Computed values

Sr2PdCu (R3m) by CHGNet 0.3.0 (machine-learned potential) -> average volume per atom 31.9 Å³/atom
orthorhombic InGaO3 (Cmc21) by MACE-MPA-0+D3(BJ) (machine-learned potential) -> lowest q = 0 optical phonon frequency ν_opt (minus sign if imaginary) 69.62 cm^-1